First-principles data

## amorphous ternary oxide containing indium and zinc in a mole ratio of 1 to 3, H atom (neighbours Zn at 1.74 Å (which has 5 O), Zn at 1.84 Å (4 O); nearest O at 2.30 and 2.35 Å) with the most spin in its sphere at interstitial H (charge 0; as H on metal; nearest metals Zn at 1.7 Å, Zn at 1.8 Å, Zn at 2.8 Å, Zn at 2.9 Å and In at 2.9 Å)
DFT (r2SCAN) results
remark: a learned potential made the glass; the structure isn't a minimum in HSE06; this form is never the stable one in HSE06
one-third of the trace of the ¹H hyperfine tensor: 760 MHz
¹H hyperfine interaction along the principal axis of weakest coupling: 758 MHz
¹H hyperfine coupling tensor principal component (intermediate in magnitude): 760 MHz
largest-magnitude eigenvalue of the ¹H hyperfine matrix: 763 MHz

## low-density a-InGaZnO4 model with ρ = 5.24 g·cm⁻³, H atom (neighbours In at 2.29 Å (which has 5 O); nearest O at 2.36 and 2.42 Å) with the most spin in its sphere at interstitial H (charge 0; as H on metal; nearest metals In at 2.3 Å, Ga at 3.1 Å, In at 3.1 Å, Zn at 3.2 Å and In at 3.2 Å)
DFT (r2SCAN) results
remark: a learned potential made the glass; this form is never the stable one in HSE06
one-third of the trace of the ¹H hyperfine tensor: 1225 MHz
¹H hyperfine interaction along the principal axis of weakest coupling: 1221 MHz
¹H hyperfine coupling tensor principal component (intermediate in magnitude): 1225 MHz
largest-magnitude eigenvalue of the ¹H hyperfine matrix: 1229 MHz

## amorphous ternary oxide containing gallium and zinc in a mole ratio of 5 to 1, H atom (neighbours Zn at 1.93 Å (which has 4 O), Ga at 2.16 Å (4 O); nearest O at 2.29 and 2.40 Å) with the most spin in its sphere at interstitial H (charge 0; as H on metal; nearest metals Zn at 1.9 Å, Ga at 2.2 Å, Ga at 2.8 Å, Ga at 2.9 Å and Ga at 3.0 Å)
LAK on r2SCAN geometries results
remark: a learned potential made the glass; this form is never the stable one in HSE06
one-third of the trace of the ¹H hyperfine tensor: 1181 MHz
¹H hyperfine interaction along the principal axis of weakest coupling: 1175 MHz
¹H hyperfine coupling tensor principal component (intermediate in magnitude): 1179 MHz
largest-magnitude eigenvalue of the ¹H hyperfine matrix: 1187 MHz

## non-crystalline In–Ga–Zn oxide with [In]:[Ga]:[Zn] = 1:3:6, H atom (neighbours Zn at 1.74 Å (which has 3 O), Zn at 1.75 Å (3 O); nearest O at 2.42 and 2.45 Å) with the most spin in its sphere at interstitial H (charge 0; as H on metal; nearest metals Zn at 1.7 Å, Zn at 1.7 Å, Ga at 2.8 Å, Zn at 2.8 Å and Zn at 3.1 Å)
LAK on r2SCAN geometries results
remark: a learned potential made the glass; the structure isn't a minimum in HSE06; this form is never the stable one in HSE06
one-third of the trace of the ¹H hyperfine tensor: 627 MHz
¹H hyperfine interaction along the principal axis of weakest coupling: 625 MHz
¹H hyperfine coupling tensor principal component (intermediate in magnitude): 626 MHz
largest-magnitude eigenvalue of the ¹H hyperfine matrix: 630 MHz

## amorphous In-Ga-Zn oxide (In:Ga:Zn = 1:4:1), H atom (neighbours Ga at 1.74 Å (which has 4 O), Ga at 1.81 Å (4 O); nearest O at 2.44 and 2.44 Å) at an O vacancy holding one H (charge 0; as H on metal; the missing O was bonded to 3 Ga; nearest metals Ga at 1.8 Å, Ga at 2.0 Å, Ga at 2.3 Å, In at 2.9 Å and Zn at 3.1 Å)
HSE06 on r2SCAN geometries results
remark: not checked against measurements; a learned potential made the glass; the structure isn't a minimum in HSE06; this form is never the stable one in HSE06
one-third of the trace of the ¹H hyperfine tensor: 9.9 MHz
¹H hyperfine interaction along the principal axis of weakest coupling: 8.1 MHz
¹H hyperfine coupling tensor principal component (intermediate in magnitude): 8.9 MHz
largest-magnitude eigenvalue of the ¹H hyperfine matrix: 12.9 MHz

## non-crystalline In–Ga–Zn oxide with [In]:[Ga]:[Zn] = 1:1:4, H that isn't a hydroxyl's at interstitial H (charge 0; with a neutral H atom or a hole on O)
LAK on r2SCAN geometries results
remark: a learned potential made the glass; such forms are almost never the stable ones; most sites ionize in HSE06
average isotropic ¹H HFCC for 8 sites: 656 MHz
isotropic part of the hydrogen-1 hyperfine tensor (lowest of 8 sites): 368 MHz
highest ¹H isotropic hyperfine coupling A_iso among 8 sites: 977 MHz
¹H isotropic hyperfine coupling (A_iso) scatter (1σ, N = 8 sites): 208 MHz

## Ga2O3 with an amorphous structure, H atom (nearest O at 0.979 and 2.42 Å; its O has Ga at 2.11 Å (which has 5 O), Ga at 2.13 Å (5 O), Ga at 2.24 Å (6 O)) at interstitial H (charge 0; as a hydroxyl; nearest metals Ga at 2.2 Å, Ga at 2.6 Å, Ga at 2.7 Å, Ga at 2.7 Å and Ga at 2.7 Å)
HSE06 on r2SCAN geometries results
remark: not checked against measurements; a learned potential made the glass; this form is never the stable one in HSE06
one-third of the trace of the ¹H hyperfine tensor: -21.5 MHz
¹H hyperfine interaction along the principal axis of weakest coupling: 14.5 MHz
¹H hyperfine coupling tensor principal component (intermediate in magnitude): -36.4 MHz
largest-magnitude eigenvalue of the ¹H hyperfine matrix: -42.5 MHz

## amorphous ternary oxide containing gallium and zinc in a mole ratio of 1 to 2, H atom (neighbours Zn at 1.62 Å (which has 3 O), Zn at 1.89 Å (3 O), Zn at 2.24 Å (4 O); nearest O at 2.62 and 2.66 Å) at an O vacancy holding one H (charge 0; as H on metal; the missing O was bonded to 1 Ga and 3 Zn; nearest metals Zn at 1.7 Å, Zn at 1.9 Å, Zn at 2.3 Å, Ga at 2.7 Å and Zn at 3.3 Å)
DFT (r2SCAN) results
remark: not checked against measurements; a learned potential made the glass; this form is never the stable one in HSE06
one-third of the trace of the ¹H hyperfine tensor: 25.1 MHz
¹H hyperfine interaction along the principal axis of weakest coupling: 23.2 MHz
¹H hyperfine coupling tensor principal component (intermediate in magnitude): 23.9 MHz
largest-magnitude eigenvalue of the ¹H hyperfine matrix: 28.2 MHz

## amorphous ternary oxide containing gallium and zinc in a mole ratio of 1 to 5, H atom (neighbours Ga at 1.60 Å (which has 3 O), Zn at 2.14 Å (4 O), Zn at 2.25 Å (3 O); nearest O at 2.59 and 2.68 Å) at an O vacancy holding one H (charge 0; as H on metal; the missing O was bonded to 1 Ga and 3 Zn; nearest metals Ga at 1.7 Å, Zn at 2.2 Å, Zn at 2.3 Å, Zn at 2.7 Å and Zn at 3.3 Å)
LAK on r2SCAN geometries results
remark: not checked against measurements; a learned potential made the glass; it may ionize in a larger cell; this form is never the stable one in HSE06
one-third of the trace of the ¹H hyperfine tensor: 8.6 MHz
¹H hyperfine interaction along the principal axis of weakest coupling: 7.6 MHz
¹H hyperfine coupling tensor principal component (intermediate in magnitude): 7.9 MHz
largest-magnitude eigenvalue of the ¹H hyperfine matrix: 10.2 MHz

## non-crystalline In–Ga–Zn oxide with [In]:[Ga]:[Zn] = 3:1:2, H atom (neighbours Zn at 1.73 Å (which has 4 O); nearest O at 2.24 and 2.44 Å) with the most spin in its sphere at interstitial H (charge 0; as H on metal; nearest metals Zn at 1.7 Å, In at 2.6 Å, In at 2.7 Å, Zn at 3.0 Å and Ga at 3.0 Å)
LAK on r2SCAN geometries results
remark: a learned potential made the glass; the structure isn't a minimum in HSE06; this form is never the stable one in HSE06
one-third of the trace of the ¹H hyperfine tensor: 1007 MHz
¹H hyperfine interaction along the principal axis of weakest coupling: 1005 MHz
¹H hyperfine coupling tensor principal component (intermediate in magnitude): 1008 MHz
largest-magnitude eigenvalue of the ¹H hyperfine matrix: 1009 MHz

## amorphous Ga-Zn oxide (Ga:Zn = 1:1), H atom (neighbours Zn at 1.67 Å (which has 3 O), Zn at 1.90 Å (4 O); nearest O at 2.24 and 2.54 Å) at interstitial H (charge 0; as H on metal; nearest metals Zn at 1.7 Å, Zn at 1.9 Å, Ga at 3.1 Å, Zn at 3.4 Å and Ga at 3.6 Å)
DFT (r2SCAN) results
remark: a learned potential made the glass; the structure isn't a minimum in HSE06; this form is never the stable one in HSE06
one-third of the trace of the ¹H hyperfine tensor: 694 MHz
¹H hyperfine interaction along the principal axis of weakest coupling: 691 MHz
¹H hyperfine coupling tensor principal component (intermediate in magnitude): 692 MHz
largest-magnitude eigenvalue of the ¹H hyperfine matrix: 698 MHz

## amorphous ternary oxide containing indium and zinc in a mole ratio of 2 to 1, H that isn't a hydroxyl's at an O vacancy holding one H (charge 0; with one electron trapped on metals)
HSE06 on r2SCAN geometries results
remark: not checked against measurements; a learned potential made the glass; such forms are almost never the stable ones; most sites may ionize in a larger cell; some sites aren't minima in HSE06
average isotropic ¹H HFCC for 4 sites: 71 MHz
isotropic part of the hydrogen-1 hyperfine tensor (lowest of 4 sites): 25 MHz
highest ¹H isotropic hyperfine coupling A_iso among 4 sites: 178 MHz
¹H isotropic hyperfine coupling (A_iso) scatter (1σ, N = 4 sites): 72 MHz

## amorphous ternary oxide containing indium and gallium in a mole ratio of 1 to 2, H that isn't a hydroxyl's at an O vacancy holding one H (charge 0; with one electron trapped on metals)
LAK on r2SCAN geometries results
remark: not checked against measurements; a learned potential made the glass; such forms are almost never the stable ones; some sites may ionize in a larger cell
average isotropic ¹H HFCC for 7 sites: 71 MHz
isotropic part of the hydrogen-1 hyperfine tensor (lowest of 7 sites): 7 MHz
highest ¹H isotropic hyperfine coupling A_iso among 7 sites: 164 MHz
¹H isotropic hyperfine coupling (A_iso) scatter (1σ, N = 7 sites): 64 MHz

## non-crystalline In–Ga–Zn oxide with [In]:[Ga]:[Zn] = 2:1:2, H atom (neighbours Ga at 1.75 Å (which has 4 O), Ga at 1.87 Å (4 O); nearest O at 2.56 and 2.60 Å) at an O vacancy holding one H (charge 0; as H on metal; the missing O was bonded to 2 In and 1 Ga; nearest metals Ga at 1.6 Å, In at 1.8 Å, In at 3.2 Å, Ga at 3.2 Å and Zn at 3.5 Å)
LAK on r2SCAN geometries results
remark: not checked against measurements; a learned potential made the glass; this form is never the stable one in HSE06
one-third of the trace of the ¹H hyperfine tensor: 106 MHz
¹H hyperfine interaction along the principal axis of weakest coupling: 102 MHz
¹H hyperfine coupling tensor principal component (intermediate in magnitude): 103 MHz
largest-magnitude eigenvalue of the ¹H hyperfine matrix: 112 MHz

## In2O3 with an amorphous structure, H atom (neighbours In at 1.80 Å (which has 4 O); nearest O at 2.85 and 2.94 Å) at an O vacancy holding one H (charge 0; as H on metal; the missing O was bonded to 3 In; nearest metals In at 2.1 Å, In at 2.5 Å, In at 2.5 Å, In at 3.3 Å and In at 3.6 Å)
HSE06 on r2SCAN geometries results
remark: not checked against measurements; a learned potential made the glass; it may ionize in a larger cell; this form is never the stable one in HSE06
one-third of the trace of the ¹H hyperfine tensor: 27.8 MHz
¹H hyperfine interaction along the principal axis of weakest coupling: 22.8 MHz
¹H hyperfine coupling tensor principal component (intermediate in magnitude): 23.1 MHz
largest-magnitude eigenvalue of the ¹H hyperfine matrix: 37.7 MHz

## non-crystalline In–Ga–Zn oxide with [In]:[Ga]:[Zn] = 2:1:1, H atom (neighbours Ga at 1.74 Å (which has 4 O), In at 1.89 Å (4 O); nearest O at 2.45 and 2.48 Å; H at 2.11 Å) at an O vacancy holding two H (charge +1; as two H on metals; the missing O was bonded to 1 In, 1 Ga and 2 Zn; nearest metals In at 1.8 Å, Zn at 2.2 Å, Zn at 2.2 Å, Ga at 2.3 Å and Zn at 3.5 Å)
DFT (r2SCAN) results
remark: a learned potential made the glass; the structure isn't a minimum in HSE06; this form is never the stable one in HSE06
one-third of the trace of the ¹H hyperfine tensor: 389 MHz
¹H hyperfine interaction along the principal axis of weakest coupling: 386 MHz
¹H hyperfine coupling tensor principal component (intermediate in magnitude): 389 MHz
largest-magnitude eigenvalue of the ¹H hyperfine matrix: 392 MHz

## non-crystalline In–Ga–Zn oxide with [In]:[Ga]:[Zn] = 4:2:3, H atom (neighbours In at 2.01 Å (which has 5 O), In at 2.18 Å (5 O); nearest O at 1.86 and 2.15 Å) with the most spin in its sphere at interstitial H (charge 0; as H on metal; nearest metals In at 2.0 Å, In at 2.2 Å, Ga at 2.3 Å, In at 2.5 Å and In at 3.3 Å)
DFT (r2SCAN) results
remark: a learned potential made the glass; this form is never the stable one in HSE06
one-third of the trace of the ¹H hyperfine tensor: 941 MHz
¹H hyperfine interaction along the principal axis of weakest coupling: 936 MHz
¹H hyperfine coupling tensor principal component (intermediate in magnitude): 939 MHz
largest-magnitude eigenvalue of the ¹H hyperfine matrix: 946 MHz

## non-crystalline In–Ga–Zn oxide with [In]:[Ga]:[Zn] = 1:1:2, H atom (neighbours Zn at 1.83 Å (which has 3 O), In at 1.88 Å (5 O); nearest O at 2.58 and 2.62 Å) at an O vacancy holding one H (charge 0; as H on metal; the missing O was bonded to 2 In and 2 Zn; nearest metals In at 1.9 Å, Zn at 2.0 Å, Zn at 2.2 Å, In at 2.7 Å and Zn at 3.5 Å)
LAK on r2SCAN geometries results
remark: not checked against measurements; a learned potential made the glass; this form is never the stable one in HSE06
one-third of the trace of the ¹H hyperfine tensor: 63.6 MHz
¹H hyperfine interaction along the principal axis of weakest coupling: 60.1 MHz
¹H hyperfine coupling tensor principal component (intermediate in magnitude): 61.3 MHz
largest-magnitude eigenvalue of the ¹H hyperfine matrix: 69.3 MHz

## non-crystalline In–Ga–Zn oxide with [In]:[Ga]:[Zn] = 5:1:6, H atom (neighbours Ga at 1.58 Å (which has 3 O); nearest O at 2.71 and 2.82 Å) at an O vacancy holding two H (charge +1; as one H on metal and a hydroxyl; the missing O was bonded to 2 In and 1 Ga; nearest metals Ga at 1.9 Å, In at 2.4 Å, In at 2.5 Å, Zn at 3.2 Å and Zn at 3.7 Å)
DFT (r2SCAN) results
remark: not checked against measurements; a learned potential made the glass; this form is never the stable one in HSE06
one-third of the trace of the ¹H hyperfine tensor: 37.3 MHz
¹H hyperfine interaction along the principal axis of weakest coupling: 31.9 MHz
¹H hyperfine coupling tensor principal component (intermediate in magnitude): 32.9 MHz
largest-magnitude eigenvalue of the ¹H hyperfine matrix: 46.9 MHz

## non-crystalline In–Ga–Zn oxide with [In]:[Ga]:[Zn] = 3:2:1, H atom (neighbours Zn at 1.74 Å (which has 3 O), Ga at 1.76 Å (4 O); nearest O at 2.54 and 2.63 Å) at an O vacancy holding one H (charge 0; as H on metal; the missing O was bonded to 1 In, 1 Ga and 1 Zn; nearest metals Ga at 1.9 Å, In at 2.0 Å, Zn at 2.3 Å, In at 2.8 Å and Ga at 3.0 Å)
DFT (r2SCAN) results
remark: not checked against measurements; a learned potential made the glass; it may ionize in a larger cell; this form is never the stable one in HSE06
one-third of the trace of the ¹H hyperfine tensor: 47.4 MHz
¹H hyperfine interaction along the principal axis of weakest coupling: 42.2 MHz
¹H hyperfine coupling tensor principal component (intermediate in magnitude): 43.3 MHz
largest-magnitude eigenvalue of the ¹H hyperfine matrix: 56.6 MHz

## non-crystalline In–Ga–Zn oxide with [In]:[Ga]:[Zn] = 2:3:1, H atom (neighbours In at 1.80 Å (which has 4 O), Zn at 1.92 Å (4 O); nearest O at 2.66 and 2.70 Å) at an O vacancy holding one H (charge 0; as H on metal; the missing O was bonded to 1 In, 1 Ga and 1 Zn; nearest metals In at 1.9 Å, Zn at 2.1 Å, Ga at 2.3 Å, In at 3.3 Å and In at 3.4 Å)
HSE06 on r2SCAN geometries results
remark: not checked against measurements; a learned potential made the glass; it may ionize in a larger cell; this form is never the stable one in HSE06
one-third of the trace of the ¹H hyperfine tensor: 186 MHz
¹H hyperfine interaction along the principal axis of weakest coupling: 181 MHz
¹H hyperfine coupling tensor principal component (intermediate in magnitude): 182 MHz
largest-magnitude eigenvalue of the ¹H hyperfine matrix: 193 MHz

## amorphous In-Ga-Zn oxide (In:Ga:Zn = 4:1:1), H atom (neighbours Zn at 1.75 Å (which has 4 O), Ga at 1.80 Å (4 O), In at 2.40 Å (4 O); nearest O at 2.52 and 2.55 Å) at an O vacancy holding one H (charge 0; as H on metal; the missing O was bonded to 2 In, 1 Ga and 1 Zn; nearest metals Zn at 1.9 Å, In at 1.9 Å, Zn at 2.7 Å, In at 2.7 Å and In at 3.5 Å)
DFT (r2SCAN) results
remark: not checked against measurements; a learned potential made the glass; it may ionize in a larger cell; this form is never the stable one in HSE06
one-third of the trace of the ¹H hyperfine tensor: 39.1 MHz
¹H hyperfine interaction along the principal axis of weakest coupling: 37.6 MHz
¹H hyperfine coupling tensor principal component (intermediate in magnitude): 37.8 MHz
largest-magnitude eigenvalue of the ¹H hyperfine matrix: 41.9 MHz

## amorphous In-Ga-Zn oxide (In:Ga:Zn = 1:3:2), H atom (neighbours Ga at 1.63 Å (which has 3 O), In at 2.25 Å (4 O); nearest O at 2.75 and 2.75 Å) at an O vacancy holding one H (charge 0; as H on metal; the missing O was bonded to 2 In and 1 Ga; nearest metals In at 1.7 Å, In at 2.0 Å, Ga at 2.2 Å, Zn at 3.4 Å and Zn at 3.5 Å)
HSE06 on r2SCAN geometries results
remark: not checked against measurements; a learned potential made the glass; this form is never the stable one in HSE06
one-third of the trace of the ¹H hyperfine tensor: 134 MHz
¹H hyperfine interaction along the principal axis of weakest coupling: 129 MHz
¹H hyperfine coupling tensor principal component (intermediate in magnitude): 132 MHz
largest-magnitude eigenvalue of the ¹H hyperfine matrix: 142 MHz

## non-crystalline In–Ga–Zn oxide with [In]:[Ga]:[Zn] = 3:1:1, H atom (neighbours Zn at 1.70 Å (which has 4 O), Zn at 2.04 Å (4 O); nearest O at 2.28 and 2.31 Å) with the most spin in its sphere at interstitial H (charge 0; as H on metal; nearest metals Zn at 1.7 Å, Zn at 2.0 Å, In at 2.9 Å, In at 3.0 Å and In at 3.2 Å)
DFT (r2SCAN) results
remark: a learned potential made the glass; the structure isn't a minimum in HSE06; this form is never the stable one in HSE06
one-third of the trace of the ¹H hyperfine tensor: 931 MHz
¹H hyperfine interaction along the principal axis of weakest coupling: 926 MHz
¹H hyperfine coupling tensor principal component (intermediate in magnitude): 931 MHz
largest-magnitude eigenvalue of the ¹H hyperfine matrix: 935 MHz

## amorphous ternary oxide containing indium and zinc in a mole ratio of 1 to 2, H atom (neighbours Zn at 1.71 Å (which has 4 O), Zn at 1.85 Å (3 O), In at 1.96 Å (4 O); nearest O at 2.42 and 2.52 Å) at an O vacancy holding two H (charge +1; as two H on metals; the missing O was bonded to 1 In and 3 Zn; nearest metals Zn at 1.7 Å, In at 1.9 Å, Zn at 2.2 Å, Zn at 2.7 Å and In at 3.2 Å)
HSE06 on r2SCAN geometries results
remark: a learned potential made the glass; this form is never the stable one in HSE06
one-third of the trace of the ¹H hyperfine tensor: 437 MHz
¹H hyperfine interaction along the principal axis of weakest coupling: 435 MHz
¹H hyperfine coupling tensor principal component (intermediate in magnitude): 436 MHz
largest-magnitude eigenvalue of the ¹H hyperfine matrix: 438 MHz